DFT results

| Formula | Method | Separation work [J/m2] | Closest atomic contact across the interface [Å] | Interface dipole potential step ΔV [eV] |
|---|---|---|---|---|
| rock-salt LiF(100)/trigonal Ge2As2Te5(0001) interface | r2SCAN+rVV10 | 0.218 | 3.29 | 0.0292 |